One CO2 molecule in amorphous SiCN:H with a hydrogen content of 21 at.% (simulation cell Si46N32C26H28) (guest in the most stable position of one cell, its centre 2.38 Å from the nearest atom of the empty glass, nearest guest–host pair O–H at 2.24 Å) was studied in PBE0-D3(BJ) on r²SCAN+rVV10 geometries (remark: not checked against measurements; the glass is a bond-switching model; for the intact gas, which may also react with the glass), where its energy of solution from the gas phase (negative if energetically favourable) equals -0.42 eV. Within r²SCAN-D4/SMD//B3LYP-D4 with no outer waters and a literature proton hydration energy, the acid–base equilibrium [La(H2PO4)(H2O)8]²⁺ ⇌ H⁺ + [La(HPO4)(H2O)8]⁺ in aqueous medium (ligand, in any protonation state: phosphate) (remark: the same calculation in ωB97M-V/SMD missed its lab check; the method's mean absolute error on like measurements is 4.0 log units) is found to have a −log K_a at 25 °C of 4.6. Within transition-state theory on rev-vdW-DF2//r²SCAN+rVV10, tetrakis(dimethylamido)hafnium adsorbed on a full inhibitor layer of acetic acid (bound by AcOH + OH* → C2H3O2* + H2O; 4.1 per nm²), less one molecule per cell, on amorphous MoO3 with 4.1 OH per nm² (a model of molybdenum's native oxide) (1.46 nm² cell) (remark: not checked against measurements; a structure isn't fully relaxed; its electronic state is in doubt; one patch of a glass that a learned potential made; the reference layer relaxed to a lower form; with estimated vibrations) is found to have an Arrhenius activation energy E_a,des for desorption of the intact molecule, T = 250 °C of 1.20 eV, a 150 °C rate constant for desorption as the intact molecule, as log10(k/s⁻¹) of 6.1, a 250 °C rate constant for desorption as the intact molecule, as log10(k/s⁻¹) of 8.9 and a 350 °C rate constant for desorption as the intact molecule, as log10(k/s⁻¹) of 10.7. Within rev-vdW-DF2, I in place of one Co atom in the top plane of the ferromagnetic Co(0001) surface (I relaxes off the site) (remark: this method missed its lab check on pure metals) is found to have a substitutional defect formation energy E_f (I source: gaseous HI − ½ H2, Co sink: ferromagnetic solid Co) of -1.30 eV and an impurity segregation energy, E(this site) − E(same site type 4.0 Å deep) of -4.11 eV. SiH3CH2CHCH2 dissociation into SiH2CH2CHCH2 and H on CoSi2(111) was studied in non-spin-polarized r²SCAN+rVV10//rev-vdW-DF2 in VASP (remark: the same calculation in rev-vdW-DF2 missed its lab check; these minima needn't be the lowest), where its forward reaction barrier relative to the local minimum directly before the TS equals 0.173 eV and its intrinsic reverse barrier from the local minimum adjoining the transition state on the product side equals 0.905 eV. The 40 In atoms in amorphous mixed oxide of indium, gallium and zinc in the atomic proportions 5:1:3 (defect-free, melt-quenched sample 3) was studied in r²SCAN with semicore states (remark: such values missed their lab check, which had only other elements; a learned potential made the glass), where its avg. ¹¹⁵In QCC magnitude (C_Q, all sites) equals 216 MHz, its mean abs(C_Q) of ¹¹⁵In (21 sites, In–O CN = 5) equals 218 MHz and its mean abs(C_Q) of ¹¹⁵In (18 sites, In–O CN = 6) equals 208 MHz. The Al self-interstitial in sapphire (Al2O3) (charge state 0, total spin 1/2, approximate point group C3) was studied in PBEsol on HSE06 geometries (remark: the state is in doubt), where its integrated spin density summed over all Al sites equals 0.64 electrons and its integrated spin density summed over all O sites equals 0.36 electrons. Within r²SCAN+rVV10, the reaction MoO2Cl2 → MoO2Cl* + Cl* (dissociative adsorption) on bare InAs(110) (1.57 nm² cell) (remark: this method missed its lab check on barriers) is found to have an activation energy with respect to the adsorbed reactant of 0.17 eV, an apparent activation energy (TS relative to the separated reactants) of -1.23 eV and a reverse reaction barrier of 0.52 eV. Within ωB97M-V//ωB97X-D3(BJ), the gas-phase dissociation Hhfac⁻ → CF3C(OH)CC(O)CF3⁻ + H (parent molecule: hexafluoroacetylacetone (enol)) (remark: not checked against measurements) is found to have an energy of dissociation at 0 K of 3.40 eV. The reaction H* + H* → H2(g) (recombinative desorption) at two neighbouring top atoms (Ga-H and Ga-H) on H-covered GaN(0001), with one Mg atom in the nearest like top site that isn't bonded to the site (0.75 ML H coverage, 1.05 nm² surface cell) was studied in r²SCAN+rVV10 (remark: other bonds change too; the surface rearranged as it relaxed), where its ZPE correction to the reaction energy, with separated products as the final state equals -0.12 eV. Bi substituting for Zr in zircon-type ZrSiO4 was studied in HSE (remark: this method missed its lab check), where its most positive stable charge state equals 1 e and its lowest stable charge state equals -1 e. Within transition-state theory on ωB97M-V//r²SCAN+rVV10, the reaction O-H* + AlMe3 → O-AlMe2* + CH4 (first ligand exchange) on hydroxylated monoclinic HfO2(-111), with 2.3 terminal OH and 2.3 bridging OH per nm² (1.31 nm² cell) (remark: r2SCAN+rVV10 missed its lab check on barriers) is found to have a log10 of the surface reaction rate constant in s⁻¹, starting from the adsorbed state, at 100 °C of 4.9, a log10 of the surface reaction rate constant in s⁻¹, starting from the adsorbed state, at 200 °C of 6.7, a log10 of the surface reaction rate constant in s⁻¹, starting from the adsorbed state, at 300 °C of 7.9 and a log10 of the surface reaction rate constant in s⁻¹, starting from the adsorbed state, at 400 °C of 8.7.